Calculated properties

GaN, F interstitial next to a Ga-site vacancy (F_i–V_Ga), charge +1, spin 3/2, about C3v symmetry, nucleus: Ga with 4 N at 1.92 to 1.94 Å, 1.92 Å from the atom with the most spin, mean of 6 alike by DD-PBE0 on HSE06 geometries (remark: a state with opposed spins is lower; the ground state is unsure) -> ⁶⁹Ga quadrupolar coupling constant CQ 9.71 MHz, Voronoi spin population of the atom -0.004 electrons